Calculated properties

Compound & Symmetry & Functional & MLIP formation energy of the MLIP-relaxed structure [eV/atom] \\
\hline
MnSbF$_{8}$ & P$\bar{1}$, no. 2 & a learned potential, which relaxed it where DFT didn't & -2.448 \\
Cs2C3O7 & P21 & a learned potential, which relaxed it where DFT didn't & -1.685 \\